Simulation summary

clean (10-10)-oriented GaN surface, surface Ga atom (bonded to 3 N, and to O of the adsorbate; 0.1 Å above the adsorbate-free surface's top heavy atom) beside reacted H2O (split into OH (on Ga) and H (on N)), θ = 1.01 nm⁻² / r2SCAN+rVV10 (remark: other products may be lower) / r(Ga-N): 1.95 angstrom / Ga–O(ads) bond length: 1.80 angstrom